Formula & Method & Remark & Bond dissociation enthalpy at 298 K [kJ mol⁻¹] \\
\hline
gas-phase reaction YCp2(NHMe) → YCp2 + NHMe & ωB97M(2)//PBE0-D3(BJ) & not checked against measurements & 385.0 \\